Task: estimate the r2SCAN meta-GGA result for tetragonal RbCuF$_{3}$ (space group No. 140).
Answer: lattice constant a 5.936 Å, lattice constant c 7.910 Å, density 4.910 g/cm³, mean distance to the nearest neighbour 2.104 Å and shortest distance between two atoms 1.884 Å
When it is measured, a = 6.023, c = 7.912 Å.